First-principles data

We ran band alignment in G0W0 (on r²SCAN's bands) on the (010) surface of TlI in Cmcm (remark: about 0.3 eV more on a face of like energy) and found that its ionisation energy by G0W0 is 6.23 eV and its electron affinity by G0W0 at the most stable face is 2.98 eV. Experimentally, TlI (Cmcm) has an ionisation energy of 5.6 eV (photoelectric emission) and an electron affinity of 3 eV.
We ran band alignment in G0W0 (on r²SCAN's bands) on the (0 0 1) facet of Zn2GeSiN4 in No. 4 and found that its ionisation energy by G0W0 is 7.65 eV.
We ran band alignment in G0W0 (on r²SCAN's bands) on the (100) surface of AgC6O2N2H5S in P21/c and found that its ionisation energy by G0W0 is 6.69 eV and its electron affinity by G0W0 at the most stable face is 2.14 eV.
We ran band alignment in G0W0 (on r²SCAN's bands) on the (11-20) facet of ferroelectric LiNbO3 in No. 161 and found that its ionisation energy by G0W0 is 9.38 eV and its electron affinity by G0W0 at the most stable face is 3.99 eV. In the lab, LiNbO3 (R3c) shows an electron affinity of 1.5 eV.